Calculated properties

formula  system  functional  remark  result
amorphous phase of Si2N2O  reaction Si-N + NH3 → Si-NH2 + H-N of one molecule with one Si-N bond, one representative bond, length 1.69 Å, reacting Si center with 1 O and 3 N neighbors, departing N with 3 Si at 90° and 156° relative to the bond  transition-state theory on r2SCAN+rVV10  not checked against measurements; a learned potential made the glass; rough, as the saddle's unstable mode wasn't resolved; the attacked bond doesn't fully break; a higher saddle may lie on the way; no tunnelling or back reaction  log10 prefactor (s⁻¹, incl. ZPE term, 25 °C) 14.5; log10(k/s⁻¹) at 400 °C, with the molecule already next to the bond 2.2; decadic logarithm of the rate in s⁻¹, normalised per bond, with the dissolved molecules in equilibrium with 1 bar of gas at 400 °C -14.1; log10 prefactor (s⁻¹, incl. ZPE term, 400 °C) 13.5; log10(k/s⁻¹) at 900 °C, with the molecule already next to the bond 6.7; decadic logarithm of the rate in s⁻¹, normalised per bond, with the dissolved molecules in equilibrium with 1 bar of gas at 900 °C -6.1
borophosphosilicate glass with three B and two P to 14 Si (modelled as Si28B6P4O75)  reaction Si-O + H2O → Si-OH + H-O of one molecule with one Si-O bond, at one 1.64 Å bond picked as typical, with the attacked Si bonded to 4 O, and the leaving O to 2 Si at an angle of 128° to the bond  transition-state theory on r2SCAN+rVV10  not checked against measurements; the glass is a bond-switching model; a higher saddle may lie on the way; no tunnelling or back reaction  log10 prefactor (s⁻¹, incl. ZPE term, 900 °C) 11.9
amorphous organosilicate dielectric (SiCOH) averaging 0.67 methyl groups per silicon atom (simulated as Si27C18O45H54)  reaction Si-CH3 + HF → Si-F + CH4 of one molecule with one Si-CH3 bond, representative scissile bond of 1.83 Å, attacked Si center bearing 3 O and 1 C, departing C bearing 3 H and 1 Si, angled 110°, 110° and 113° from that bond  transition-state theory on r2SCAN+rVV10  not checked against measurements; the glass is a bond-switching model; no tunnelling or back reaction  log10 prefactor (s⁻¹, incl. ZPE term, 25 °C) 13.6; log10(k/s⁻¹) at 400 °C, with the molecule already next to the bond -1.1; decadic logarithm of the rate in s⁻¹, normalised per bond, with the dissolved molecules in equilibrium with 1 bar of gas at 400 °C -4.4; log10 prefactor (s⁻¹, incl. ZPE term, 400 °C) 12.7; log10(k/s⁻¹) at 900 °C, with the molecule already next to the bond 4.5; decadic logarithm of the rate in s⁻¹, normalised per bond, with the dissolved molecules in equilibrium with 1 bar of gas at 900 °C 0.0
hydrogen-free a-SiOC containing 9 at.% carbon (Si42C10O64 cell)  reaction Si-O + H2 → Si-H + H-O of one molecule with one Si-O bond, site selected as typical, Si–O distance 1.61 Å, first shell of 4 O for the attacked Si and 2 Si for the leaving O, Si–O–Si = 121°  transition-state theory on r2SCAN+rVV10  not checked against measurements; the glass is a bond-switching model; the attacked bond doesn't fully break; no tunnelling or back reaction  log10 prefactor (s⁻¹, incl. ZPE term, 25 °C) 9.4; log10(k/s⁻¹) at 400 °C, with the molecule already next to the bond -8.3; decadic logarithm of the rate in s⁻¹, normalised per bond, with the dissolved molecules in equilibrium with 1 bar of gas at 400 °C -10.6; log10 prefactor (s⁻¹, incl. ZPE term, 400 °C) 9.4; log10(k/s⁻¹) at 900 °C, with the molecule already next to the bond -0.9; decadic logarithm of the rate in s⁻¹, normalised per bond, with the dissolved molecules in equilibrium with 1 bar of gas at 900 °C -3.3
Si36N22C28H54 model of a-SiCN:H at 39 at% H  reaction Si-C + NH3 → Si-NH2 + H-C of one molecule with one Si-C bond, for cleavage of one typical 1.85 Å bond between the Si under attack (bound to 1 H, 1 N, 2 C) and the departing C (bound to 1 H, 3 Si, at 106°, 110° and 116° to that bond)  transition-state theory on r2SCAN+rVV10  not checked against measurements; the glass is a bond-switching model; other bonds change too; no tunnelling or back reaction  log10 prefactor (s⁻¹, incl. ZPE term, 25 °C) 13.6; log10(k/s⁻¹) at 400 °C, with the molecule already next to the bond -11.9; decadic logarithm of the rate in s⁻¹, normalised per bond, with the dissolved molecules in equilibrium with 1 bar of gas at 400 °C -16.3; log10 prefactor (s⁻¹, incl. ZPE term, 400 °C) 12.3; log10(k/s⁻¹) at 900 °C, with the molecule already next to the bond -2.0; decadic logarithm of the rate in s⁻¹, normalised per bond, with the dissolved molecules in equilibrium with 1 bar of gas at 900 °C -7.0
FSG dielectric (SiOF) with [F] = 7 at.% (Si36F8O68)  reaction Si-O + H2O → Si-OH + H-O of one molecule with one Si-O bond, for a single 1.62 Å bond selected for its low transition-state energy, attacked Si coordinated by 1 F and 3 O, leaving O by 2 Si, Si–O–Si angle 135°  transition-state theory on r2SCAN+rVV10  not checked against measurements; the glass is a bond-switching model; no tunnelling or back reaction  log10 prefactor (s⁻¹, incl. ZPE term, 25 °C) 12.5; log10(k/s⁻¹) at 400 °C, with the molecule already next to the bond 4.0; decadic logarithm of the rate in s⁻¹, normalised per bond, with the dissolved molecules in equilibrium with 1 bar of gas at 400 °C 0.4; log10 prefactor (s⁻¹, incl. ZPE term, 400 °C) 11.6; log10(k/s⁻¹) at 900 °C, with the molecule already next to the bond 6.9; decadic logarithm of the rate in s⁻¹, normalised per bond, with the dissolved molecules in equilibrium with 1 bar of gas at 900 °C 2.4
hydrogenated amorphous SiC with 42 atomic percent hydrogen (simulated as Si40C44H60)  reaction Si-CH3 + HF → Si-F + CH4 of one molecule with one Si-CH3 bond, one typical scissile bond (1.88 Å), attack at Si bearing 1 H and 3 C, leaving-group C attached to 3 H and 1 Si at 109°, 111° and 115° to the scissile bond  transition-state theory on r2SCAN+rVV10  not checked against measurements; the glass is a bond-switching model; no tunnelling or back reaction  log10 prefactor (s⁻¹, incl. ZPE term, 25 °C) 14.1; log10(k/s⁻¹) at 400 °C, with the molecule already next to the bond 3.6; decadic logarithm of the rate in s⁻¹, normalised per bond, with the dissolved molecules in equilibrium with 1 bar of gas at 400 °C -5.0; log10 prefactor (s⁻¹, incl. ZPE term, 400 °C) 13.6; log10(k/s⁻¹) at 900 °C, with the molecule already next to the bond 7.7; decadic logarithm of the rate in s⁻¹, normalised per bond, with the dissolved molecules in equilibrium with 1 bar of gas at 900 °C -0.2
phosphosilicate glass with one P to eight Si (modelled as Si32P4O74)  reaction P-O + H2O → P-OH + H-O of one molecule with one P-O bond, at one 1.56 Å bond picked for a low transition state, with the attacked P bonded to 4 O, and the leaving O to 1 P and 1 Si at an angle of 153° to the bond  transition-state theory on r2SCAN+rVV10  not checked against measurements; the glass is a bond-switching model; other bonds change too; the highest of 2 saddles; the H passes by way of another atom; rough, as the saddle's unstable mode wasn't resolved; a higher saddle may lie on the way; no tunnelling or back reaction  log10 prefactor (s⁻¹, incl. ZPE term, 25 °C) 12.7; log10(k/s⁻¹) at 400 °C, with the molecule already next to the bond 2.0; decadic logarithm of the rate in s⁻¹, normalised per bond, with the dissolved molecules in equilibrium with 1 bar of gas at 400 °C -1.9; log10 prefactor (s⁻¹, incl. ZPE term, 400 °C) 12.2; log10(k/s⁻¹) at 900 °C, with the molecule already next to the bond 6.2; decadic logarithm of the rate in s⁻¹, normalised per bond, with the dissolved molecules in equilibrium with 1 bar of gas at 900 °C 0.9
Si46N32C26H28 model of a-SiCN:H at 21 at% H  reaction Si-C + NH3 → Si-NH2 + H-C of one molecule with one Si-C bond, representative scissile bond of 1.88 Å, attacked Si center bearing 2 N and 2 C, departing C bearing 1 H and 3 Si, angled 109°, 114° and 116° from that bond  transition-state theory on r2SCAN+rVV10  not checked against measurements; the glass is a bond-switching model; no tunnelling or back reaction  log10 prefactor (s⁻¹, incl. ZPE term, 25 °C) 12.2; log10 prefactor (s⁻¹, incl. ZPE term, 400 °C) 11.0; log10 prefactor (s⁻¹, incl. ZPE term, 900 °C) 10.6
amorphous SiO2 with one OH group to six Si (modelled as Si36O75H6)  reaction Si-OH + H2O → Si-OH + H2O of one molecule with one Si-OH bond, at one 1.62 Å bond picked for a low product, with the attacked Si bonded to 4 O, and the leaving O to 1 H and 1 Si at an angle of 116° to the bond  transition-state theory on r2SCAN+rVV10  not checked against measurements; the glass is a bond-switching model; leaves out any barrier to the bond's final parting; no tunnelling or back reaction  log10 prefactor (s⁻¹, incl. ZPE term, 25 °C) 14.8; log10(k/s⁻¹) at 400 °C, with the molecule already next to the bond 6.9; decadic logarithm of the rate in s⁻¹, normalised per bond, with the dissolved molecules in equilibrium with 1 bar of gas at 400 °C -1.9; log10 prefactor (s⁻¹, incl. ZPE term, 400 °C) 13.8; log10(k/s⁻¹) at 900 °C, with the molecule already next to the bond 9.5; decadic logarithm of the rate in s⁻¹, normalised per bond, with the dissolved molecules in equilibrium with 1 bar of gas at 900 °C 0.8
amorphous phase of GeS2  reaction Ge-S + HF → Ge-F + H-S of one molecule with one Ge-S bond, site selected as typical, Ge–S distance 2.26 Å, first shell of 4 S for the attacked Ge and 2 Ge for the leaving S, Ge–S–Ge = 82°  transition-state theory on r2SCAN+rVV10  not checked against measurements; a learned potential made the glass; no tunnelling or back reaction  log10 prefactor (s⁻¹, incl. ZPE term, 900 °C) 13.0
amorphous SiN:H network in which H makes up 20% of the atoms (Si44N62H26 cell)  reaction Si-H + HBr → Si-Br + H2 of one molecule with one Si-H bond, one typical site, r(Si–H) = 1.47 Å, CN of attacked Si = 1 H + 3 N, CN of leaving H = 1 Si  transition-state theory on r2SCAN+rVV10  not checked against measurements; the glass is a bond-switching model; the highest of 2 saddles; rough, as the saddle's unstable mode wasn't resolved; no tunnelling or back reaction  log10 prefactor (s⁻¹, incl. ZPE term, 25 °C) 12.7; log10(k/s⁻¹) at 400 °C, with the molecule already next to the bond 6.4; decadic logarithm of the rate in s⁻¹, normalised per bond, with the dissolved molecules in equilibrium with 1 bar of gas at 400 °C -5.3; log10 prefactor (s⁻¹, incl. ZPE term, 400 °C) 12.5; log10(k/s⁻¹) at 900 °C, with the molecule already next to the bond 9.0; decadic logarithm of the rate in s⁻¹, normalised per bond, with the dissolved molecules in equilibrium with 1 bar of gas at 900 °C -0.7
amorphous phase of GeO2  reaction Ge-O + H2O → Ge-OH + H-O of one molecule with one Ge-O bond, site selected as typical, Ge–O distance 1.75 Å, first shell of 4 O for the attacked Ge and 2 Ge for the leaving O, Ge–O–Ge = 132°  transition-state theory on r2SCAN+rVV10  not checked against measurements; a learned potential made the glass; other bonds change too; the attacked bond doesn't fully break; no tunnelling or back reaction  log10 prefactor (s⁻¹, incl. ZPE term, 900 °C) 13.3
compacted SiO2 glass  reaction Si-O + H2O → Si-OH + H-O of one molecule with one Si-O bond, site selected as typical, Si–O distance 1.61 Å, first shell of 4 O for the attacked Si and 2 Si for the leaving O, Si–O–Si = 143°  transition-state theory on r2SCAN+rVV10  not checked against measurements; the glass is a bond-switching model; other bonds change too; includes the molecule's move from another atom, where it may react more easily; no tunnelling or back reaction  log10 prefactor (s⁻¹, incl. ZPE term, 25 °C) 14.5; log10(k/s⁻¹) at 400 °C, with the molecule already next to the bond 4.3; log10 prefactor (s⁻¹, incl. ZPE term, 400 °C) 13.6; log10(k/s⁻¹) at 900 °C, with the molecule already next to the bond 8.0; log10 prefactor (s⁻¹, incl. ZPE term, 900 °C) 13.3
SiOₓ (amorphous, x = 1.75, cell formula Si40O70)  reaction Si-Si + H2O → Si-OH + H-Si of one molecule with one Si-Si bond, at one 2.29 Å bond picked for a low transition state and as typical, with the attacked Si bonded to 3 O and 1 Si, and the leaving Si to 3 O and 1 Si at angles of 100°, 109° and 120° to the bond  transition-state theory on r2SCAN+rVV10  not checked against measurements; the glass is a bond-switching model; other bonds change too; no tunnelling or back reaction  log10 prefactor (s⁻¹, incl. ZPE term, 25 °C) 15.1; log10(k/s⁻¹) at 400 °C, with the molecule already next to the bond 2.9; decadic logarithm of the rate in s⁻¹, normalised per bond, with the dissolved molecules in equilibrium with 1 bar of gas at 400 °C -7.4; log10 prefactor (s⁻¹, incl. ZPE term, 400 °C) 13.9; log10(k/s⁻¹) at 900 °C, with the molecule already next to the bond 7.2; decadic logarithm of the rate in s⁻¹, normalised per bond, with the dissolved molecules in equilibrium with 1 bar of gas at 900 °C -2.1
amorphous phase of Si3N4  reaction Si-N + NH3 → Si-NH2 + H-N of one molecule with one Si-N bond, a single typical 1.74 Å bond between the attacked Si (bound to 4 N) and the leaving N (bound to 3 Si, angles to the bond 109° and 130°)  transition-state theory on r2SCAN+rVV10  not checked against measurements; a learned potential made the glass; other bonds change too; includes the molecule's move from another atom, where it may react more easily; the attacked bond doesn't fully break; a higher saddle may lie on the way; no tunnelling or back reaction  log10 prefactor (s⁻¹, incl. ZPE term, 25 °C) 15.1; log10(k/s⁻¹) at 400 °C, with the molecule already next to the bond 3.9; log10 prefactor (s⁻¹, incl. ZPE term, 400 °C) 14.1; log10(k/s⁻¹) at 900 °C, with the molecule already next to the bond 8.0; log10 prefactor (s⁻¹, incl. ZPE term, 900 °C) 13.9